First-principles data

Calculations on Mg5ZnS2Te4 (P3m1, trigonal) ((0001) plane strained biaxially by +1.2%) with TASK yield a theoretical smallest direct gap of 3.351 eV.
With DD-RSH-CAM, we obtain for RbAg2H2F (I4/mmm) (on the lattice of RbK2H2F) a theoretical smallest direct gap of 3.448 eV.
With HSE06, we obtain for Fr4Br3I (Cmmm, orthorhombic) a theoretical smallest direct gap of 4.596 eV.
Calculations on SrCaAsI (R3m, rhombohedral) with PBEsol yield a theoretical smallest direct gap of 1.576 eV.